Simulation summary

Task: estimate the r²SCAN+rVV10 result for La$_2$NpTe$_6$Tl$_3$ [C2/m].
Answer: energy above the convex hull 1 meV atom⁻¹, cohesive energy 4.17 eV per atom, D$_{calc}$ 7.12 g/cc and formation enthalpy with spin-orbit coupling -1.164 eV per atom